First-principles data

At the TASK level, Ge_Hf defect near the interface between amorphous HfO2 and the amorphous SiO2 beneath it (a-HfO2 side, 0.1 Å from interface 2, site with 7 O nearest neighbors) (remark: one site in one model; shallow levels aren't counted; includes a wider rearrangement of the stack) shows a preferred charge state for a Fermi level at the valence band top of amorphous HfO2 of 2 e and a charge state of lowest formation energy at the conduction band minimum of amorphous HfO2 of -2 e.